Calculations on interstitial Au in monoclinic HfO2 [P21/c] (net spin 0 μB at charge +1 and 1 μB at charge 0) with DFT-HSE06 (remark: one charge is never the lowest (negative U); such energies were too low in their lab check) yield an Eem^vert (e⁻ capture, initial q = +1) of 0.44 eV and a vertical optical ionization energy, electron to the conduction band, initial charge state 0 of 2.79 eV.